Computed values

- monoclinic In2SbBi in P21/m, monoclinic, (001) in-plane biaxial strain of +1.6%: DFT (PBEsol) a-axis lattice constant 4.943 angstrom, lattice constant b 4.908 angstrom, lattice parameter c 9.520 angstrom, density 8.057 g/cm³, average nearest-neighbour interatomic distance 3.035 angstrom, shortest bond length from Bi to its first coordination sphere 3.090 angstrom